DFT results

At the AM05 level, titanium tungsten oxide (TiWO4) [Cmmm, orthorhombic] shows a calculated bandgap of 0.00 eV.
According to DFT-PBE, Si7C4Ge3 [Cm, monoclinic] has a cell volume per atom of 14.4 Å³ per atom.
At the DFT (LDA) level, W5Mo3 intermetallic [R32, rhombohedral] (remark: doubtful) shows a DOS near E_F (about ±0.2 eV) of 0.482 states/eV per atom.
According to DFT-r2SCAN, hafnium titanium tantalum silicide (HfTi2TaSi8) [Pm, monoclinic] (at 2 GPa) has a cell volume per atom of 14.7 Å³ per atom.